DFT results

When Hf2ZnAl in P4/mmm is calculated with SOGGA, the formation energy is -0.28 eV/atom.
When Ni3SrO4 in No. 223 is calculated with CHGNet 0.3.0 (machine-learned potential), the longitudinal speed of sound in a polycrystal is 5.986 km/s, the transverse speed of sound in a polycrystal is 2.999 km/s and the elastic Debye temperature is 437.6 K.
When Ga3Ag2Sr in No. 191 is calculated with DFT (r2SCAN), the bulk modulus is 67 GPa.
When Fe2Cu3Ge in P63/mmc is calculated with SevenNet-0 (machine-learned potential), the shear modulus (Hill average) is 53.11 GPa, the Young's modulus (Hill average) is 141.3 GPa, the elastic constant C11 is 231.1 GPa, the elastic constant C12 is 110.9 GPa, the elastic constant C13 is 82.73 GPa and the elastic constant C33 is 233.7 GPa.
When NbTaS4 in No. 164 (ε_biax = -1% in the (0001) plane) is calculated with HSE06+D3(BJ), the computed band gap is 0.00 eV.
When Bi4CuAu4 in No. 121 (under 6 GPa pressure) is calculated with hybrid DFT (HSE06), the density of states within about 0.2 eV of the Fermi level is 0.372 states/eV per atom.
When Y3Si2C2 in I4/mmm is calculated with PBEsol+SOC, the density of states within about 0.2 eV of the Fermi level is 0.584 states/eV per atom.
We ran DFT (r2SCAN) on Pb2SiO4 (dilead silicate) in No. 62 (under 7.5 GPa pressure) and found that its longest distance from O to its first shell of neighbours is 1.640 Å and its change in volume is -10.62 %.